First-principles data

* Ga2O3 in the amorphous state, reaction Ga-O + H2S → Ga-SH + H-O of one molecule with one Ga-O bond, at a typical Ga–O–Ga linkage of 126°, breaking bond 1.85 Å, target Ga bonded to 5 O, leaving O to 2 Ga: transition-state theory on r2SCAN+rVV10 (remark: not checked against measurements; a learned potential made the glass; other bonds change too; the search is unsure in glasses with a metal; rough, as the saddle's unstable mode wasn't resolved; the attacked bond doesn't fully break; no tunnelling or back reaction) log10 of the reaction rate constant k in s⁻¹ at 400 °C, starting from the molecular precursor state beside the bond 9.6, log₁₀ of the pseudo-first-order rate constant per bond in s⁻¹, in equilibrium with gas at 1 bar and 400 °C -11.2, log10 of the reaction rate constant k in s⁻¹ at 900 °C, starting from the molecular precursor state beside the bond 11.0, log₁₀ of the pseudo-first-order rate constant per bond in s⁻¹, in equilibrium with gas at 1 bar and 900 °C -4.7
* amorphous hydrogenated silicon-rich nitride (SiN:H) with 13 atomic percent hydrogen (simulation cell Si52N56H16), reaction Si-Si + NH3 → Si-NH2 + H-Si of one molecule with one Si-Si bond, single site chosen for a low-energy TS: bond length 2.6 Å, Si under attack bound to 2 N and 2 Si, departing Si bound to 1 N and 3 Si with angles of 109°, 112° and 126° to that bond: transition-state theory on r2SCAN+rVV10 (remark: not checked against measurements; the glass is a bond-switching model; may be several orders of magnitude too high; a higher saddle may lie on the way; no tunnelling or back reaction) log10 of the reaction rate constant k in s⁻¹ at 25 °C, starting from the molecular precursor state beside the bond -2.9, log₁₀ of the pseudo-first-order rate constant per bond in s⁻¹, in equilibrium with gas at 1 bar and 25 °C -3.0
* O out-diffusion at the Co/Si-terminated CoSi2(110) surface, 8 O adatoms per cell (9.9 per nm²), the least tightly bound one going from its lowest-energy absorbed state 2.15–4.3 Å deep to the lowest-energy one up to 2.15 Å deep, the rest staying on the surface: RPBE + harmonic transition-state theory on rescaled rev-vdW-DF2 geometries and vibrations (remark: not checked against measurements) log₁₀(k/s⁻¹) at 200 °C 5.9, log₁₀(k/s⁻¹) at 300 °C 7.2, log₁₀(k/s⁻¹) at 400 °C 8.0
* amorphous SiBCN containing 8 atomic percent hydrogen (modeled as Si28B24N54C8H10), reaction B-C + CH3OH → B-OCH3 + H-C of one molecule with one B-C bond, single representative site, B-C length 1.6 Å, attacked B coordination 2 N + 1 C, leaving C coordination 2 B + 2 Si, angles at C of 92, 118 and 121 deg to the bond: transition-state theory on r2SCAN+rVV10 (remark: not checked against measurements; the glass is a bond-switching model; other bonds change too; this glass's gap and easiest reactions may be those of defects; may be several orders of magnitude too high; includes the molecule's move from another atom, where it may react more easily; no tunnelling or back reaction) log10 of the reaction rate constant k in s⁻¹ at 25 °C, starting from the molecular precursor state beside the bond -44.4
* inward diffusion of oxygen at the Si-terminated (021) surface of C49 TiSi2, axes a < c < b, the most weakly bound atom of an adsorbed layer of 4.9 O atoms/nm² (4 per cell), with the others left on the surface, from its most stable site up to 2.37 Å deep to that 2.37 to 4.73 Å deep: rev-vdW-DF2 + harmonic transition-state theory (remark: not checked against measurements; the real surface would probably be partly covered by its own adatoms) log₁₀(k/s⁻¹) at 200 °C -5.5, log₁₀(k/s⁻¹) at 300 °C -2.3, log₁₀(k/s⁻¹) at 400 °C 0.0
* inward diffusion of N at the Co/Si-terminated CoSi(100) surface, the most weakly bound atom of an adsorbed layer of 5.1 N atoms/nm² (4 per cell), with the others left on the surface, from its most stable site up to 2.15 Å deep to that 2.15 to 4.3 Å deep: RPBE + harmonic transition-state theory on rescaled rev-vdW-DF2 geometries and vibrations (remark: not checked against measurements; magnetic, but relaxed without spin; the saddle leads to a state with another adatom moved) log₁₀(k/s⁻¹) at 200 °C -13.7, log₁₀(k/s⁻¹) at 300 °C -9.0, log₁₀(k/s⁻¹) at 400 °C -5.7
* outward N diffusion at stepped Rh(211), surface coverage of 5.6 N atoms per nm², 4 per supercell, most weakly adsorbed atom going from its most favorable site no deeper than 2.15 Å to its most favorable surface site, the rest left on the surface: RPBE + harmonic transition-state theory on rescaled rev-vdW-DF2 geometries and vibrations (remark: not checked against measurements) log₁₀(k/s⁻¹) at 200 °C 11.0, log₁₀(k/s⁻¹) at 300 °C 11.3, log₁₀(k/s⁻¹) at 400 °C 11.6
* inward migration of atomic fluorine at the (111) surface of molybdenum, adsorbed fluorine at 9.7 atoms per nm² (5 per cell), only the most loosely bound atom below the surface, moving from its most favorable site at most 2.15 Å deep to the most favorable one between 2.15 and 4.3 Å deep: rev-vdW-DF2 + harmonic transition-state theory (remark: not checked against measurements; metastable, as a structure with another adatom moved lies lower) log₁₀(k/s⁻¹) at 200 °C 8.4, log₁₀(k/s⁻¹) at 300 °C 9.2, log₁₀(k/s⁻¹) at 400 °C 9.7
* densified SiO2 glass, reaction Si-O + NH3 → Si-NH2 + H-O of one molecule with one Si-O bond, at a typical Si–O–Si linkage of 148°, breaking bond 1.61 Å, target Si bonded to 4 O, leaving O to 2 Si: transition-state theory on r2SCAN+rVV10 (remark: not checked against measurements; the glass is a bond-switching model; may be several orders of magnitude too high; a higher saddle may lie on the way; no tunnelling or back reaction) log10 of the reaction rate constant k in s⁻¹ at 25 °C, starting from the molecular precursor state beside the bond -30.4, log₁₀ of the pseudo-first-order rate constant per bond in s⁻¹, in equilibrium with gas at 1 bar and 25 °C -35.0
* B out-diffusion at the Cu(100) surface, 1.7 B atoms/nm², from the lowest-energy site at a depth of 2.15–4.3 Å to the lowest-energy site within 2.15 Å below the surface: rev-vdW-DF2 + harmonic transition-state theory (remark: not checked against measurements; a whole plane shifted sideways, so it may depend on the slab's size) log₁₀(k/s⁻¹) at 200 °C 6.9, log₁₀(k/s⁻¹) at 300 °C 8.0, log₁₀(k/s⁻¹) at 400 °C 8.8
* Si2N2O in the amorphous state, reaction Si-O + H2S → Si-SH + H-O of one molecule with one Si-O bond, one bond chosen as representative, 1.64 Å long, coordination 1 O + 3 N at the attacked Si and 2 Si at the leaving O, angle at that O 114°: transition-state theory on r2SCAN+rVV10 (remark: not checked against measurements; a learned potential made the glass; other bonds change too; may be several orders of magnitude too high; the highest of 2 saddles; includes the molecule's move from another atom, where it may react more easily; the attacked bond doesn't fully break; no tunnelling or back reaction) log10 of the reaction rate constant k in s⁻¹ at 25 °C, starting from the molecular precursor state beside the bond -19.9
* outward hopping of C at the Al termination of Al3Ta(110), absorbed C (up to 2.15 Å deep) to adsorbed, each in its lowest-energy site, 1.4 atoms/nm²: r2SCAN+rVV10 + harmonic transition-state theory on rescaled rev-vdW-DF2 geometries and vibrations (remark: not checked against measurements) log₁₀(k/s⁻¹) at 200 °C -6.7, log₁₀(k/s⁻¹) at 300 °C -3.2, log₁₀(k/s⁻¹) at 400 °C -0.8
* outward diffusion of B at the Al/Ru-terminated RuAl(110) surface, 1.3 B atoms/nm², from its most stable site 2.15 to 4.3 Å deep to that up to 2.15 Å deep: BEEF-vdW + harmonic transition-state theory on rescaled rev-vdW-DF2 geometries and vibrations (remark: not checked against measurements) log₁₀(k/s⁻¹) at 200 °C 3.7, log₁₀(k/s⁻¹) at 300 °C 5.3, log₁₀(k/s⁻¹) at 400 °C 6.5
* amorphous Ta3N5, reaction Ta-N + H2 → Ta-H + H-N of one molecule with one Ta-N bond, at one 2.2 Å bond picked for a low transition state and for a low product, with the attacked Ta bonded to 6 N, and the leaving N to 3 Ta at angles of 94° and 172° to the bond: transition-state theory on r2SCAN+rVV10 (remark: not checked against measurements; a learned potential made the glass; may be several orders of magnitude too high; the search is unsure in glasses with a metal; the attacked bond doesn't fully break; no tunnelling or back reaction) log10 of the reaction rate constant k in s⁻¹ at 25 °C, starting from the molecular precursor state beside the bond 9.0, log₁₀ of the pseudo-first-order rate constant per bond in s⁻¹, in equilibrium with gas at 1 bar and 25 °C -6.5
* S migration toward the surface in the Al-terminated γ-TiAl(110) slab, indices of the four-atom cell, 1.5 S atoms/nm², from its most stable site up to 2.15 Å deep to that on the surface: r2SCAN+rVV10 + harmonic transition-state theory on rescaled rev-vdW-DF2 geometries and vibrations (remark: not checked against measurements; the slab may have a lower magnetic state; metastable, as a structure with a displaced host atom lies lower; the saddle leads to a state with a displaced host atom) log₁₀(k/s⁻¹) at 200 °C 2.7, log₁₀(k/s⁻¹) at 300 °C 4.6, log₁₀(k/s⁻¹) at 400 °C 5.9
* O diffusion into the Ni/Si-terminated NiSi(010) surface, a, b, c labelled so that b < a < c, most weakly bound adatom of the O layer at 10.4 atoms per square nanometre (6 per cell), all other adatoms left adsorbed, from the lowest-energy site on the surface to the lowest-energy site no deeper than 2.15 Å: rev-vdW-DF2 + harmonic transition-state theory (remark: not checked against measurements; a whole plane shifted sideways, so it may depend on the slab's size) log₁₀(k/s⁻¹) at 200 °C -12.8, log₁₀(k/s⁻¹) at 300 °C -8.3, log₁₀(k/s⁻¹) at 400 °C -5.1
* Nb2O5 in the amorphous state, reaction Nb-O + NH3 → Nb-NH2 + H-O of one molecule with one Nb-O bond, breaking one 1.84 Å bond, chosen for its low saddle-point energy, between an attacked Nb with 5 O ligands and a leaving O linking 2 Nb at an angle of 132°: transition-state theory on r2SCAN+rVV10 (remark: not checked against measurements; a learned potential made the glass; other bonds change too; may be several orders of magnitude too high; the search is unsure in glasses with a metal; no tunnelling or back reaction) log10 of the reaction rate constant k in s⁻¹ at 25 °C, starting from the molecular precursor state beside the bond -5.3, log₁₀ of the pseudo-first-order rate constant per bond in s⁻¹, in equilibrium with gas at 1 bar and 25 °C -5.3
* inward migration of atomic silicon at the (111) surface of platinum, silicon coverage 2.1 nm⁻², from the most favorable site on the surface to the most favorable one at most 2.15 Å beneath it: rev-vdW-DF2 + harmonic transition-state theory (remark: not checked against measurements; a lower route may have been missed; the saddle leads to a state with a displaced host atom) log₁₀(k/s⁻¹) at 200 °C 2.6, log₁₀(k/s⁻¹) at 300 °C 4.3, log₁₀(k/s⁻¹) at 400 °C 5.5
* hydrogenated amorphous silicon carbonitride (a-SiCN:H, 21 at.% H, Si46N32C26H28 cell), reaction Si-H + HCl → Si-Cl + H2 of one molecule with one Si-H bond, one 1.5 Å bond taken as typical, bond lengths at the attacked Si: 1.50 Å to H and 1.78, 1.82, 1.97 Å to C, outgoing H attached to 1 Si: transition-state theory on r2SCAN+rVV10 (remark: not checked against measurements; the glass is a bond-switching model; other bonds change too; this glass's gap and easiest reactions may be those of defects; may be several orders of magnitude too high; no tunnelling or back reaction) log10 of the reaction rate constant k in s⁻¹ at 25 °C, starting from the molecular precursor state beside the bond -11.5, log₁₀ of the pseudo-first-order rate constant per bond in s⁻¹, in equilibrium with gas at 1 bar and 25 °C -11.5
* As2Se3 in the amorphous state, reaction As-Se + HF → As-F + H-Se of one molecule with one As-Se bond, breaking one 2.49 Å bond, chosen for its low saddle-point energy, between an attacked As with 3 Se ligands and a leaving Se linking 2 As at an angle of 90°: transition-state theory on r2SCAN+rVV10 (remark: not checked against measurements; a learned potential made the glass; may be several orders of magnitude too high; no tunnelling or back reaction) log10 of the reaction rate constant k in s⁻¹ at 25 °C, starting from the molecular precursor state beside the bond 0.4, log₁₀ of the pseudo-first-order rate constant per bond in s⁻¹, in equilibrium with gas at 1 bar and 25 °C -1.1
* inward diffusion of N at the Sc-terminated ScSi(010) surface, axes c < a < b, the most weakly bound atom of an adsorbed layer of 5.2 N atoms/nm² (3 per cell), with the others left on the surface, from its most stable site on the surface to that up to 2.15 Å deep: r2SCAN+rVV10 + harmonic transition-state theory on rescaled rev-vdW-DF2 geometries and vibrations (remark: not checked against measurements; a lower route may have been missed) log₁₀(k/s⁻¹) at 200 °C 6.9, log₁₀(k/s⁻¹) at 300 °C 7.9, log₁₀(k/s⁻¹) at 400 °C 8.6
* inward migration of atomic phosphorus at the (110) surface of tungsten, 1.8 P/nm², surface → subsurface (2.15–4.3 Å), most stable sites: RPBE + harmonic transition-state theory on rescaled rev-vdW-DF2 geometries and vibrations (remark: not checked against measurements; the saddle leads to a state with a displaced host atom) log₁₀(k/s⁻¹) at 200 °C -76.8, log₁₀(k/s⁻¹) at 300 °C -61.3, log₁₀(k/s⁻¹) at 400 °C -50.4
* F diffusion into the Si/Ti-terminated TiSi(210) surface, axes b < c < a, the most weakly bound atom of an adsorbed layer of 5.1 F atoms/nm² (5 per cell), with the others left on the surface, from its most stable site up to 2.15 Å deep to that 2.15 to 4.3 Å deep: BEEF-vdW + harmonic transition-state theory on rescaled rev-vdW-DF2 geometries and vibrations (remark: not checked against measurements) log₁₀(k/s⁻¹) at 200 °C -3.2, log₁₀(k/s⁻¹) at 300 °C -0.4, log₁₀(k/s⁻¹) at 400 °C 1.6
* sulfur in-diffusion at the stepped Ir(211) surface, sulfur coverage 1.4 nm⁻², from the most favorable site on the surface to the most favorable one at most 2.15 Å beneath it: RPBE + harmonic transition-state theory on rescaled rev-vdW-DF2 geometries and vibrations (remark: not checked against measurements; the saddle leads to a state with a displaced host atom) log₁₀(k/s⁻¹) at 200 °C -31.2, log₁₀(k/s⁻¹) at 300 °C -23.5, log₁₀(k/s⁻¹) at 400 °C -18.1
* amorphous LaAlO3, reaction La-O + H2 → La-H + H-O of one molecule with one La-O bond, at one 2.68 Å bond picked as typical, with the attacked La bonded to 6 O, and the leaving O to 1 Al and 3 La at angles of 92°, 100° and 141° to the bond: transition-state theory on r2SCAN+rVV10 (remark: not checked against measurements; a learned potential made the glass; other bonds change too; the search is unsure in glasses with a metal; the attacked bond doesn't fully break; no tunnelling or back reaction) log10 of the reaction rate constant k in s⁻¹ at 400 °C, starting from the molecular precursor state beside the bond 4.5, log₁₀ of the pseudo-first-order rate constant per bond in s⁻¹, in equilibrium with gas at 1 bar and 400 °C -9.3, log10 of the reaction rate constant k in s⁻¹ at 900 °C, starting from the molecular precursor state beside the bond 7.9, log₁₀ of the pseudo-first-order rate constant per bond in s⁻¹, in equilibrium with gas at 1 bar and 900 °C -2.6
* amorphous SrTiO3, reaction Sr-O + H2 → Sr-H + H-O of one molecule with one Sr-O bond, at one 2.55 Å bond picked for a low transition state, with the attacked Sr bonded to 8 O, and the leaving O to 2 Ti and 2 Sr at angles of 99°, 118° and 155° to the bond: transition-state theory on r2SCAN+rVV10 (remark: not checked against measurements; a learned potential made the glass; other bonds change too; may be several orders of magnitude too high; the search is unsure in glasses with a metal; reducing the cations instead may be far more favourable; the attacked bond doesn't fully break; no tunnelling or back reaction) log10 of the reaction rate constant k in s⁻¹ at 25 °C, starting from the molecular precursor state beside the bond 11.7, log₁₀ of the pseudo-first-order rate constant per bond in s⁻¹, in equilibrium with gas at 1 bar and 25 °C -1.7
* GeSe2 in the amorphous state, reaction Se-Se + HBr → Se-Br + H-Se of one molecule with one Se-Se bond, at one 2.34 Å bond picked for a low transition state and for a low product, with the attacked Se bonded to 1 Se and 1 Ge, and the leaving Se to 1 Se and 1 Ge at an angle of 101° to the bond: transition-state theory on r2SCAN+rVV10 (remark: not checked against measurements; a learned potential made the glass; other bonds change too; may be several orders of magnitude too high; the highest of 2 saddles; no tunnelling or back reaction) log10 of the reaction rate constant k in s⁻¹ at 25 °C, starting from the molecular precursor state beside the bond -5.7
* inward migration of atomic oxygen at the (10-10) surface of ruthenium, 7 O adatoms per cell (10.1 per nm²), the least tightly bound one going from its lowest-energy adsorbed state to its lowest-energy absorbed state up to 2.15 Å deep, the rest staying on the surface: r2SCAN+rVV10 + harmonic transition-state theory on rescaled rev-vdW-DF2 geometries and vibrations (remark: not checked against measurements; a lower route may have been missed; the saddle leads to a state with another adatom moved) log₁₀(k/s⁻¹) at 200 °C -16.5, log₁₀(k/s⁻¹) at 300 °C -11.4, log₁₀(k/s⁻¹) at 400 °C -7.8
* inward sulfur diffusion at TaSi2(10-12) (Si-terminated), sulfur coverage 1.0 nm⁻², from the most favorable site on the surface to the most favorable one at most 2.15 Å beneath it: BEEF-vdW + harmonic transition-state theory on rescaled rev-vdW-DF2 geometries and vibrations (remark: not checked against measurements; a lower route may have been missed) log₁₀(k/s⁻¹) at 200 °C -52.8, log₁₀(k/s⁻¹) at 300 °C -41.4, log₁₀(k/s⁻¹) at 400 °C -33.3
* inward diffusion of H at the Mo/Si-terminated tetragonal MoSi2(110) surface, 1.9 H atoms/nm², from its most stable site on the surface to that up to 2.15 Å deep, no tunneling: rev-vdW-DF2 + harmonic transition-state theory (remark: not checked against measurements) log₁₀(k/s⁻¹) at 200 °C -1.9, log₁₀(k/s⁻¹) at 300 °C 0.6, log₁₀(k/s⁻¹) at 400 °C 2.4
* outward S transport at the MnP-type RhSi(011) surface terminated by Si, b < a < c convention, S at 1.3 atoms/nm², hopping from its ground-state site 2.15 to 4.3 Å deep to that within 2.15 Å: rev-vdW-DF2 + harmonic transition-state theory (remark: not checked against measurements; a whole plane shifted sideways, so it may depend on the slab's size; a lower route may have been missed; rough, as the saddle is mainly a motion of other atoms; the saddle leads to a state with a displaced host atom) log₁₀(k/s⁻¹) at 200 °C -5.7, log₁₀(k/s⁻¹) at 300 °C -2.4, log₁₀(k/s⁻¹) at 400 °C -0.1
* porous OSG (SiCOH) with CH3/Si = 2/3 (Si27C18O45H54 cell), reaction Si-CH3 + CH3OH → Si-OCH3 + CH4 of one molecule with one Si-CH3 bond, at a typical Si–C linkage of 1.83 Å, target Si bonded to 3 O and 1 C, leaving C to 3 H and 1 Si, with Si–C–X angles of 110°, 110° and 112°: transition-state theory on r2SCAN+rVV10 (remark: not checked against measurements; the glass is a bond-switching model; may be several orders of magnitude too high; no tunnelling or back reaction) log10 of the reaction rate constant k in s⁻¹ at 25 °C, starting from the molecular precursor state beside the bond -21.9, log₁₀ of the pseudo-first-order rate constant per bond in s⁻¹, in equilibrium with gas at 1 bar and 25 °C -22.0